| Formula | Case | Method | Remark | Result |
|---|---|---|---|---|
| cubic SrTiO3 (Pm-3m) with a 12.5% Sn fraction on the Ti sublattice (2.1×10²¹ cm⁻³) | periodic charge-neutral doping, pristine r2SCAN lattice constants, SOC not included | TASK on r2SCAN geometries | not checked against measurements; forms that distort the whole host were lower | dopant-induced VB edge shift (host-core reference) -0.049 eV; spectral weight PKm(k) of the valence band edge state 100 %; VBM weight on Sn 0.0 %; CBM shift upon doping, with host-core alignment 0.063 eV; Bloch spectral weight of the CB edge 59 %; proportion of the CBM wavefunction residing on Sn 0.0 % |
| InAlP2 (P-4m2) doped with germanium to 6.8×10²⁰ cm⁻³ (6.25% of the aluminum sites) | long-range-ordered alloy, regularly spaced neutral dopants, constrained to the pristine r2SCAN cell, no SO coupling | r2SCAN | not checked against measurements | dopant-induced VB edge shift (host-core reference) -0.014 eV; spectral weight PKm(k) of the valence band edge state 100 %; VBM weight on Ge 0.4 %; difference in valence band edge energy between spin channels (minority minus majority) 0.016 eV; CBM shift upon doping, with host-core alignment -0.020 eV; Bloch spectral weight of the CB edge 99 % |
| diamond (Fd-3m) with Bi on 3.12% of the C sites (5.5×10²¹ cm⁻³) | periodic array of neutral dopants, at the undoped r2SCAN lattice, no spin-orbit coupling | TASK on r2SCAN geometries | not checked against measurements; its carriers are neither clearly free nor bound | dopant-induced VB edge shift (host-core reference) 0.555 eV; spectral weight PKm(k) of the valence band edge state 67 %; VBM weight on Bi 14 % |
| 2H-MoTe2:V (P63/mmc, [V] = 4.1×10²⁰ cm⁻³, 3.12% of Mo sites) | bulk layered material, ordered neutral dopants, lattice constants fixed at pristine r2SCAN+rVV10 values, SOC neglected | r2SCAN on r2SCAN+rVV10 geometries | not checked against measurements | dopant-induced VB edge shift (host-core reference) 0.049 eV; spectral weight PKm(k) of the valence band edge state 93 %; VBM weight on V 5.5 %; difference in valence band edge energy between spin channels (minority minus majority) 0.011 eV; CBM shift upon doping, with host-core alignment 0.020 eV; Bloch spectral weight of the CB edge 99 % |
| InP (F-43m) with 6.25% of the In atoms replaced by Sc (1.2×10²¹ cm⁻³) | periodic dopant array, charge state q = 0, cell fixed to the undoped r2SCAN+rVV10 lattice, no SOC | TASK on r2SCAN geometries | not checked against measurements | dopant-induced VB edge shift (host-core reference) -0.140 eV; spectral weight PKm(k) of the valence band edge state 91 %; VBM weight on Sc 4.5 %; CBM shift upon doping, with host-core alignment 0.150 eV; Bloch spectral weight of the CB edge 93 %; proportion of the CBM wavefunction residing on Sc 0.4 % |
| InGaZnO4 in the R3m structure with 11.1% As occupancy of the Ga positions (dopant density 1.4×10²¹ cm⁻³) | crystal with separate Ga and Zn layers, neutral dopants in a periodic supercell, undoped r2SCAN lattice parameters, Cs site symmetry, without SOC | TASK on r2SCAN geometries | not checked against measurements; another form is close in energy, and other methods may prefer it | dopant-induced VB edge shift (host-core reference) -0.004 eV; spectral weight PKm(k) of the valence band edge state 99 %; VBM weight on As 0.1 % |
| AlAs (F-43m) with 6.25% of the Al atoms replaced by Be (1.4×10²¹ cm⁻³) | periodic charge-neutral doping, pristine r2SCAN lattice constants, SOC not included | LAK on r2SCAN geometries | not checked against measurements | dopant-induced VB edge shift (host-core reference) 0.154 eV; spectral weight PKm(k) of the valence band edge state 98 %; VBM weight on Be 1.7 %; CBM shift upon doping, with host-core alignment 0.127 eV; Bloch spectral weight of the CB edge 100 %; proportion of the CBM wavefunction residing on Be 2.1 % |
| tin-doped anatase TiO2 (I41/amd), 3.12% Ti-site substitution, 9.1×10²⁰ cm⁻³ | periodic charge-neutral doping, pristine r2SCAN lattice constants, SOC not included | r2SCAN | not checked against measurements | dopant-induced VB edge shift (host-core reference) -0.010 eV; spectral weight PKm(k) of the valence band edge state 99 %; VBM weight on Sn 0.1 %; CBM shift upon doping, with host-core alignment 0.042 eV; Bloch spectral weight of the CB edge 92 %; proportion of the CBM wavefunction residing on Sn 0.1 % |
| heavily Si-doped diamond (Fd-3m, doping concentration 1.4 × 10²¹ cm⁻³, 0.781% of C lattice sites) | periodic charge-neutral doping, pristine r2SCAN lattice constants, SOC not included | TASK on r2SCAN geometries | not checked against measurements | dopant-induced VB edge shift (host-core reference) 0.071 eV; spectral weight PKm(k) of the valence band edge state 96 %; VBM weight on Si 1.9 %; CBM shift upon doping, with host-core alignment -0.015 eV; Bloch spectral weight of the CB edge 98 %; proportion of the CBM wavefunction residing on Si 2.2 % |
| Si3Ge (P-4m2) doped with gallium to 2.5×10²⁰ cm⁻³ (0.694% of the silicon sites) | ordered alloy, periodic neutral dopants, 2Si+2Ge neighbor site, undoped r2SCAN lattice parameters, site sym. mm2, w/o SOC | r2SCAN | not checked against measurements; another form is close in energy, and other methods may prefer it | dopant-induced VB edge shift (host-core reference) 0.060 eV; spectral weight PKm(k) of the valence band edge state 92 %; VBM weight on Ga 2.6 %; CBM shift upon doping, with host-core alignment 0.019 eV; Bloch spectral weight of the CB edge 100 %; proportion of the CBM wavefunction residing on Ga 0.4 % |
| BP (F-43m) with 3.12% of the B atoms replaced by Sn (1.3×10²¹ cm⁻³) | periodic charge-neutral doping, pristine r2SCAN lattice constants, SOC not included | TASK on r2SCAN geometries | not checked against measurements | dopant-induced VB edge shift (host-core reference) 0.035 eV; spectral weight PKm(k) of the valence band edge state 94 %; VBM weight on Sn 3.3 %; CBM shift upon doping, with host-core alignment -0.127 eV; Bloch spectral weight of the CB edge 94 %; proportion of the CBM wavefunction residing on Sn 4.8 % |
| Pmc21 MgZnO2 doped with 2.6×10^21 cm^-3 Sb on Zn sites (12.5% substitution) | ordered alloy, neutral dopants (periodic supercell), pristine r2SCAN lattice, site symmetry Cs, spin-orbit coupling excluded | HSE06 on r2SCAN geometries | not checked against measurements; the host is distorted throughout the cell; another form is close in energy, and other methods may prefer it | dopant-induced VB edge shift (host-core reference) -0.111 eV; spectral weight PKm(k) of the valence band edge state 85 %; VBM weight on Sb 0.2 %; difference in valence band edge energy between spin channels (minority minus majority) 0.024 eV |